{"compound": "ZrWMoN2", "space_group": "No. 9", "system": "neutral B_i, supercell size: 30 atoms, reference: pure elements", "method": "SevenNet-l3i5 (machine-learned potential)", "defect formation energy [eV]": 0.2}
{"compound": "Sc3Hf2ZrIr6", "space_group": "No. 65", "method": "DFT (PBEsol)", "energy of formation [eV per atom]": -0.9}
{"compound": "InGaPSb(010) slab", "space_group": "No. 8", "system": "thickness t = 4.2 Å", "method": "DFT (r2SCAN)", "electron affinity [eV]": 3.6}
{"compound": "Sc2IrAl", "space_group": "No. 123", "method": "OFR2", "density of states within about 0.2 eV of the Fermi level [states/eV per atom]": 0.473, "mean Fermi velocity [10⁵ m/s]": 4.918}
{"compound": "Hf5Se6Te4", "space_group": "No. 8", "method": "rVV10", "energy of formation [eV per atom]": -1.1}
{"compound": "CaNiPN(100) slab", "space_group": "No. 129", "system": "thickness t = 5.4 Å", "method": "r2SCAN+rVV10", "surface energy [J/m²]": 1.6}
{"compound": "SrAuAs", "space_group": "I41md", "system": "(100) surface, 8.8 Å film", "method": "DFT (r2SCAN)", "density of states within about 0.2 eV of the Fermi level [states/eV per atom]": 0.338}
{"compound": "In3NAsSb", "space_group": "No. 8", "system": "neutral V_N, 36 atoms/cell", "method": "hybrid DFT (HSE06)", "density of states within about 0.4 eV of the Fermi level [states/eV per atom]": 0.136}
{"compound": "K2HTiF7", "space_group": "No. 11", "system": "Cl_F (site 2 of 5), 1 in every 28 substituted", "method": "DD-r2SCANH", "calculated widest gap near the Fermi level [eV]": 8.812, "calculated gap between filled and empty levels [eV]": 8.812}
{"compound": "HgMgTe2(11-20) slab", "space_group": "No. 160", "system": "thickness t = 6.9 Å", "method": "WC", "remark": "doubtful: it includes the strain energy of another functional's geometry", "surface energy [J/m²]": 0.3}
{"compound": "HgP2", "space_group": "P43212", "system": "(001) surface, 14.7 Å film", "method": "DFT (LDA)", "ionization potential [eV]": 4.9}
{"compound": "HfTeSe4", "space_group": "No. 10", "system": "two-dimensional crystal, 4-layer-thick film", "method": "LAK", "mean electron mass [electron masses]": 0.17}